crystal  symmetry  case  method  remark  surface energy [J/m²]
orthorhombic ordered InP0.2As0.8  No. 44  (1 0 0) slab, thickness t = 8.6 Å  MS0  doubtful: it includes the strain energy of another functional's geometry  0.6